DFT results

[r2SCAN meta-GGA] Al8SbAs7 (F-43m), interstitial Na, an ordered alloy: distance between Na and its nearest neighbor Al in the +1 charge state = 2.67 Å